Computed values

free-standing (100) slab of antipolar orthorhombic (Pbca) HfO2 with 6 cation layers, orientation given for a 10.0 × 5.2 × 5.0 Å bulk cell, each surface carrying 1 adsorbed H2O per 26 Å² by HSE06 on r²SCAN+rVV10 geometries (remark: the same calculation in r2SCAN+rVV10 missed its lab check) -> surface formation energy (mean of both faces, relative to the crystal and free H2O at 0 K) 0.84 J/m2, average adsorption energy E_ads per H2O molecule, referenced to the clean slab (negative if favourable) -1.826 eV
a free-standing (100) film of 6 cation layers cut from polar orthorhombic (Pca21) ZrO2, polar axis c, with 1 NH3 taken up on each face per 26 Å² cell by one-shot HSE06 on r²SCAN+rVV10 orbitals and geometries (remark: not checked against measurements) -> surface formation energy (mean of both faces, relative to the crystal and free NH3 at 0 K) 0.82 J/m2, relative energy (references: bulk monoclinic P21/c and free NH3, 0 K) 281.0 meV per cation, total energy of the corresponding bulk phase relative to the bulk m-phase (P21/c) 62.4 meV per cation, average adsorption energy E_ads per NH3 molecule, referenced to the clean slab (negative if favourable) -0.893 eV
unsupported 4-cation-layer (100) slab cleaved from ferroelectric o-Hf0.5Zr0.5O2 (Pca21), P ∥ c, alt. Hf/Zr planes, O swapped for 2 F on both sides, 2× per side per 26 Å² by PBEsol on r²SCAN+rVV10 geometries (remark: not checked against measurements) -> surface formation energy (mean of both faces, relative to the crystal and free HF and H2O at 0 K) -1.02 J/m2, formation energy relative to bulk monoclinic P21/c and gas-phase HF and H2O at 0 K -352.4 meV per cation, total energy of the corresponding bulk phase relative to the bulk m-phase (P21/c) 55.2 meV per cation, reaction energy relative to the bare film per O replaced by 2 F, consuming HF and releasing H2O (negative if favorable) -2.015 eV, E_vac(P+ face) − E_vac(P− face) -0.02 eV